Simulation summary

Compound & Method & Remark & Result \\
\hline
melt-quenched amorphous As$_{14}$Te$_{54}$S$_{32}$ & r²SCAN+rVV10 & a learned potential made the glass; this method failed its lab check; its conductivities tend to be low & Allen–Feldman κ at 100 K 0.134 W/(m K); Allen–Feldman κ at 150 K 0.140 W/(m K); Allen–Feldman κ at 200 K 0.142 W/(m K); Allen–Feldman κ at 250 K 0.144 W/(m K); Allen–Feldman κ at 400 K 0.145 W/(m K); Allen–Feldman κ at 500 K 0.146 W/(m K) \\
melt-quenched amorphous 73ZrO$_2$–27SiO$_2$ (mol%) & r²SCAN+rVV10 & a learned potential made the glass; this method failed its lab check; its conductivities tend to be low & Allen–Feldman κ at 600 K 1.08 W/(m K) \\